When C7H15NO4 (P21) is calculated with r2SCAN+rVV10, the electrons per atom (filled shells, N 2p) is 2.8 and the band centre from the valence band top (filled shells, N 2p) is -5.97 eV.

When VSe3 (vanadium selenide) (P2_1/m, monoclinic) is calculated with r2SCAN+rVV10, the electrons per atom (filled shells, V 3d) is 3.8, the band centre from the Fermi level (filled shells, V 3d) is -2.02 eV, the electrons per atom (filled shells, Se 4p) is 4.3 and the band centre from the Fermi level (filled shells, Se 4p) is -3.49 eV.

When C14H10CdN12S2 (P2_1/c, monoclinic) is calculated with r2SCAN+rVV10, the electrons per atom (filled shells, H 1s) is 0.7, the band centre from the valence band top (filled shells, H 1s) is -6.73 eV, the electrons per atom (filled shells, S 3p) is 4.4 and the band centre from the valence band top (filled shells, S 3p) is -2.01 eV.

We ran r2SCAN meta-GGA on intermetallic Y5ScRh6 (Cmmm, orthorhombic) and found that its electrons per atom (filled shells, Y 4d) is 2.0, its band centre from the Fermi level (filled shells, Y 4d) is -2.62 eV, its electrons per atom (filled shells, Sc 3d) is 1.6, its band centre from the Fermi level (filled shells, Sc 3d) is -2.41 eV, its electrons per atom (filled shells, Rh 4d) is 8.4 and its band centre from the Fermi level (filled shells, Rh 4d) is -2.56 eV.

We ran r2SCAN meta-GGA on intermetallic Cu4Zn3Ga (P4/mmm, tetragonal) and found that its electrons per atom (filled shells, Ga 4p) is 3.3 and its band centre from the Fermi level (filled shells, Ga 4p) is -4.14 eV.

We ran r2SCAN+U on Li4Co3Mn(PO4)4 (Pm) and found that its electrons per atom (filled shells, O 2p) is 5.1 and its band centre from the valence band top (filled shells, O 2p) is -4.34 eV.

When intermetallic BaSr3In2 (Pmc2_1, orthorhombic) is calculated with r2SCAN meta-GGA, the electrons per atom (filled shells, Ba 5p) is 6.0, the band centre from the Fermi level (filled shells, Ba 5p) is -14.18 eV, the electrons per atom (filled shells, In 5s) is 1.7, the band centre from the Fermi level (filled shells, In 5s) is -4.96 eV, the electrons per atom (filled shells, In 5p) is 3.5 and the band centre from the Fermi level (filled shells, In 5p) is -0.78 eV.

We ran r2SCAN meta-GGA on intermetallic ScPd2Au8 (C2/m, monoclinic) and found that its electrons per atom (filled shells, Sc 3d) is 1.8, its band centre from the Fermi level (filled shells, Sc 3d) is -3.24 eV, its electrons per atom (filled shells, Pd 4d) is 9.5, its band centre from the Fermi level (filled shells, Pd 4d) is -2.17 eV, its electrons per atom (filled shells, Au 5d) is 9.7 and its band centre from the Fermi level (filled shells, Au 5d) is -4.53 eV.

We ran r2SCAN meta-GGA on intermetallic WMn2Ni9 (P4/mmm, tetragonal) and found that its electrons per atom (filled shells, W 5d) is 5.1, its band centre from the Fermi level (filled shells, W 5d) is -3.93 eV, its electrons per atom (filled shells, Mn 3d) is 5.7, its band centre from the Fermi level (filled shells, Mn 3d) is -2.70 eV, its electrons per atom (filled shells, Ni 3d) is 8.8 and its band centre from the Fermi level (filled shells, Ni 3d) is -2.33 eV.

When intermetallic Mg2Zr (I4/mmm, tetragonal) is calculated with r2SCAN meta-GGA, the electrons per atom (filled shells, Zr 4d) is 3.5 and the band centre from the Fermi level (filled shells, Zr 4d) is -1.27 eV.

When NaAu(IO3)4 (P2_1/c, monoclinic) is calculated with r2SCAN meta-GGA, the electrons per atom (filled shells, Au 5d) is 8.8, the band centre from the valence band top (filled shells, Au 5d) is -3.26 eV, the electrons per atom (filled shells, I 5p) is 2.3, the band centre from the valence band top (filled shells, I 5p) is -5.02 eV, the electrons per atom (filled shells, O 2p) is 4.9 and the band centre from the valence band top (filled shells, O 2p) is -2.35 eV.

When HfNb3Al2C2 (P3m1) is calculated with r2SCAN meta-GGA, the electrons per atom (filled shells, Hf 5d) is 3.0, the band centre from the Fermi level (filled shells, Hf 5d) is -3.02 eV, the electrons per atom (filled shells, Nb 4d) is 4.1, the band centre from the Fermi level (filled shells, Nb 4d) is -3.08 eV, the electrons per atom (filled shells, Al 3p) is 2.2 and the band centre from the Fermi level (filled shells, Al 3p) is -2.85 eV.

We ran r2SCAN meta-GGA on intermetallic HfNiZnAl (F-43m, cubic) and found that its electrons per atom (filled shells, Hf 5d) is 3.6, its band centre from the Fermi level (filled shells, Hf 5d) is -3.12 eV, its electrons per atom (filled shells, Ni 3d) is 8.9, its band centre from the Fermi level (filled shells, Ni 3d) is -2.41 eV, its electrons per atom (filled shells, Zn 3d) is 9.9 and its band centre from the Fermi level (filled shells, Zn 3d) is -8.37 eV.

When Cs6NbP4 (cesium niobium phosphide) (P6_3mc, hexagonal) is calculated with r2SCAN+rVV10, the electrons per atom (filled shells, Cs 5p) is 5.9, the band centre from the Fermi level (filled shells, Cs 5p) is -9.42 eV, the electrons per atom (filled shells, Nb 4d) is 4.1, the electrons per atom (filled shells, P 3p) is 4.3 and the band centre from the Fermi level (filled shells, P 3p) is -1.11 eV.

We ran r2SCAN meta-GGA on Y2Ni3RhP4 (yttrium nickel rhodium phosphide) (P-4m2, tetragonal) and found that its electrons per atom (filled shells, Y 4d) is 2.3, its electrons per atom (filled shells, Ni 3d) is 8.8, its band centre from the Fermi level (filled shells, Ni 3d) is -2.83 eV, its electrons per atom (filled shells, Rh 4d) is 8.3, its band centre from the Fermi level (filled shells, Rh 4d) is -3.43 eV and its electrons per atom (filled shells, P 3p) is 3.7.

We ran r2SCAN meta-GGA on SmFe2Ge2 (samarium iron germanide) (I4/mmm, tetragonal) and found that its electrons per atom (filled shells, Ge 4p) is 3.2 and its band centre from the Fermi level (filled shells, Ge 4p) is -3.22 eV.

We ran r2SCAN+rVV10 on C13H10BrN3 (P2_1, monoclinic) and found that its electrons per atom (filled shells, Br 4p) is 5.0 and its band centre from the valence band top (filled shells, Br 4p) is -2.69 eV.

When intermetallic PtIn3Ga (C2/m, monoclinic) is calculated with r2SCAN meta-GGA, the electrons per atom (filled shells, Pt 5d) is 9.0, the band centre from the Fermi level (filled shells, Pt 5d) is -3.75 eV, the electrons per atom (filled shells, In 5s) is 1.2, the band centre from the Fermi level (filled shells, In 5s) is -5.15 eV, the electrons per atom (filled shells, In 5p) is 1.8 and the band centre from the Fermi level (filled shells, In 5p) is -3.60 eV.

When RbAuH (Cmmm) is calculated with r2SCAN+rVV10, the electrons per atom (filled shells, Rb 4p) is 6.0, the band centre from the valence band top (filled shells, Rb 4p) is -11.57 eV, the electrons per atom (filled shells, Au 5d) is 9.8, the band centre from the valence band top (filled shells, Au 5d) is -3.27 eV, the electrons per atom (filled shells, H 1s) is 1.4 and the band centre from the valence band top (filled shells, H 1s) is -3.46 eV.

When Bi2TeSeI2 (Pm, monoclinic) is calculated with r2SCAN+rVV10, the electrons per atom (filled shells, Bi 6s) is 2.0, the band centre from the valence band top (filled shells, Bi 6s) is -10.20 eV, the electrons per atom (filled shells, Bi 6p) is 2.4, the electrons per atom (filled shells, Te 5s) is 1.9, the band centre from the valence band top (filled shells, Te 5s) is -10.09 eV and the electrons per atom (filled shells, Te 5p) is 4.3.

We ran r2SCAN meta-GGA on CsRb6Au2O (cesium rubidium gold oxide) (P1, triclinic) and found that its electrons per atom (filled shells, O 2p) is 5.3 and its band centre from the Fermi level (filled shells, O 2p) is -1.76 eV.

When intermetallic EuCu4Ga (Cmmm, orthorhombic) is calculated with r2SCAN meta-GGA, the electrons per atom (filled shells, Ga 4s) is 1.3, the band centre from the Fermi level (filled shells, Ga 4s) is -6.86 eV, the electrons per atom (filled shells, Ga 4p) is 2.7 and the band centre from the Fermi level (filled shells, Ga 4p) is -3.09 eV.

We ran r2SCAN meta-GGA on Li3SbO4 (P2/c) and found that its electrons per atom (filled shells, Sb 5s) is 0.7, its band centre from the valence band top (filled shells, Sb 5s) is -7.39 eV, its electrons per atom (filled shells, Sb 5p) is 1.1, its band centre from the valence band top (filled shells, Sb 5p) is -4.13 eV, its electrons per atom (filled shells, O 2p) is 5.2 and its band centre from the valence band top (filled shells, O 2p) is -1.80 eV.

We ran r2SCAN meta-GGA on GdY2Rh2PdTl3 (Amm2, orthorhombic) and found that its electrons per atom (filled shells, Gd 5d) is 2.0, its band centre from the Fermi level (filled shells, Gd 5d) is -2.40 eV, its electrons per atom (filled shells, Gd 4f) is 7.1, its band centre from the Fermi level (filled shells, Gd 4f) is -5.28 eV, its electrons per atom (filled shells, Y 4d) is 1.9 and its band centre from the Fermi level (filled shells, Y 4d) is -2.30 eV.